{"compound": "LiCa₃P₂H", "space_group": "Pnma", "method": "r2SCAN", "phosphorus 3p occupation number per atom": 5.0, "phosphorus 3p band centre (filled states only, valence band top at zero) [eV]": -1.21, "hydrogen 1s occupation number per atom": 1.6, "hydrogen 1s band centre (filled states only, valence band top at zero) [eV]": -3.51}
{"compound": "Ba₂Pd₄Sn₃As (barium palladium tin arsenide)", "space_group": "P-4m2", "method": "r2SCAN", "principal component of the electric field gradient at the barium site [×10²¹ V/m²]": 1.35, "barium electric field gradient (EFG) asymmetry parameter": 0.98, "unsigned quadrupole coupling constant (QCC) of Ba [MHz]": 7.68, "position of the highest-frequency peak in the barium NQR spectrum [MHz]": 4.41, "principal component of the electric field gradient at the arsenic site [×10²¹ V/m²]": -12.2, "arsenic electric field gradient (EFG) asymmetry parameter": 0.00}